the Σ7(321)[-111] symmetric tilt GB of CsCl-type RuAl with Cl replacing Al (3.0 at/nm² of solute) was studied in PBEsol + Landauer transport (remark: the same calculation in r2SCAN missed its lab check on pure metals' clean boundaries; the solute changed the boundary's structure; may not be converged), where its ΔRA relative to the clean boundary equals 0.46 fΩ m², its area-specific resistance equals 1.53 fΩ m², its average reflection probability R equals 67.6 % and its Landauer–Büttiker conductance per unit area equals 0.4428 ×10¹⁵ S/m². Within RPBE//rev-vdW-DF2, Mo(NH3)F4* dissociation to MoF4* + NH3* on β-Mo2N(001) (Mo/N termination) (remark: this method puts whole depositions too far uphill; the program warned about an electronic state) is found to have a reaction energy relative to isolated adsorbed species, without coadsorbate interactions of 0.08 eV.